Calculated properties

compound; symmetry; theory; remark; result
Hg3In4Cl4; Amm2; r2SCAN+rVV10 shifted to the HSE06 gap; -; "zero-frequency electronic refractive index 3.15; electronic part of the relative permittivity (εel) 9.91; n at 589 nm 3.91; double refraction at long wavelengths 0.812; birefringence value (Δn) at λ = 589 nm 1.492; photon energy at which the direct absorption coefficient reaches 1 μm⁻¹ 1.26 eV"
Fe1 Rb1 S3 Zr1; Cmcm, No. 63; r²SCAN; -; formation energy from the elements -1.4 eV/atom
Ce1 Se6 Tl2 U2; C2/m, No. 12; r2SCAN+rVV10; -; N(EF) 0.17 per eV per atom
Ni1 Ti2 V3; R3̄m, No. 166; r²SCAN; -; "closest V–V contact distance 2.43 angstrom; NN V–Ni separation 2.50 angstrom; NN Ti–Ni separation 2.85 angstrom"
Na4 Ni1 O6 Ru1; C2, No. 5; r2SCAN+U; -; "electron occupation of the 3d subshell per nickel atom 8.1; occupied Ni 3d band centre relative to the VBM -3.32 eV; electron occupation of the 4d subshell per ruthenium atom 5.6; occupied Ru 4d band centre relative to the VBM -4.05 eV; electron occupation of the 2p subshell per oxygen atom 5.0; occupied O 2p band centre relative to the VBM -2.65 eV"
Al4 Sc1 Y1; F4̄3m, No. 216; r²SCAN; metallic, and in good metals electrons carry most of the heat; "electron thermal conductivity ke at 300 K (WF law) 33 W/(m K); Pugh's ratio B/G 1.28; longitudinal elastic wave velocity (vl) 7.22 km/s; transverse sound velocity 4.47 km/s; average sound speed v_avg 4.93 km/s; Debye temperature 548 K; minimum phonon thermal conductivity 1.3 W/(m K)"
Ga1 In6 Mg10; P3̄1m, No. 162; r²SCAN; -; "bare conduction-electron plasma energy Ep 5.70 eV; lowest volume plasmon energy Ep 11.53 eV; LSPR quality factor −ε′/ε″ (λ = 633 nm) 1.5; solar energy absorption of an opaque layer 17 %; visible light transmittance of a 10 nm film 18 %; energy width ΔE of the hyperbolic window 0.00 eV"
Co2 Cr1 Pt1; P4/mmm, No. 123; r²SCAN; -; "D(EF) with spin-orbit interaction 0.66 per eV per atom; cohesive energy with SOC 4.55 eV/atom"